Computed values

Task: estimate the DFT (PBEsol) result for FeO₆Sr₂Ti (P4/mmm, tetragonal) (remark: without LO-TO splitting).
Answer: highest Γ-point phonon frequency 709 cm-1

Task: estimate the HSE06@PBE result for a two-dimensional crystal of S₃Sb₂.
Answer: ionization potential (IP) 6.12 eV

Q: What does DFT (r2SCAN) give for F₁₀FeGa₂Mn (C2/m, monoclinic)?
A: The maximum spin magnetic moment on a single atom is 4.134 Bohr magnetons.

Task: estimate the optB88-vdW result for Ni₃Pd₃Sn₂ (Pmm2, orthorhombic).
Answer: formation enthalpy -0.19 eV/atom

Task: estimate the PET-OMAD-S (machine-learned potential) result for MoO₉Te₂ (Cmmm, orthorhombic) (remark: without LO-TO splitting).
Answer: highest Γ-point phonon frequency 849 cm-1

Q: What does DFT (PBE) give for AsB₂In₂N₃ (Cm, monoclinic) (under 2.5 GPa)?
A: The theoretical band gap Eg is 0.00 eV.

Q: What does DFT (PBE) give for AuBrIK (R3m, rhombohedral) (under 1.5 GPa)?
A: The electron band mass is 0.08 m_0.

Q: What does SevenNet-l3i5 (machine-learned potential) give for AlLiO₂ (P6₃/mmc, hexagonal)?
A: The lowest optical phonon frequency at Γ (imaginary shown as negative) is -199.8 cm-1.